compound & method & remark & forward reaction barrier relative to the local minimum directly before the TS [eV] & transition-state energy relative to the local minimum just after it on the reaction path [eV] \\
\hline
the reaction SiBr3Cl* → SiBr2Cl* + Br* on hexagonal MoSi2(10-11) & non-spin-polarized r²SCAN+rVV10//rev-vdW-DF2 & the same calculation in rev-vdW-DF2 missed its lab check; these minima needn't be the lowest & 0.628 & 1.709 \\